{"formula": "Li2RbPS4", "sg": "I-42m", "xc": "r²SCAN", "remark": "without LO-TO splitting", "highest phonon wavenumber at q = 0 (without LO–TO splitting) [cm⁻¹]": 538}
{"formula": "Zn2SbBr", "sg": "I-42d", "xc": "r2SCAN+rVV10", "formation energy from the elements [eV/atom]": -0.4}
{"formula": "CuBS2", "sg": "I-42d", "xc": "LDA", "formation energy from the elements [eV/atom]": -0.5}
{"formula": "MgCu2SiS2Te2", "sg": "C2", "xc": "r2SCAN+D3(BJ)", "orientationally averaged electronic relative permittivity εr,∞": 7.689, "directionally averaged long-wavelength refractive index": 2.773}